DFT results

Zr₃Al (Pm-3m) was studied in r²SCAN, where its vibrational free energy (50 K) equals 31 meV/atom, its vibrational free energy (100 K) equals 28 meV/atom, its vibrational free energy (200 K) equals 10 meV/atom, its vibrational free energy (298 K) equals -18 meV/atom, its vibrational free energy (600 K) equals -149 meV/atom and its vibrational free energy (1000 K) equals -382 meV/atom.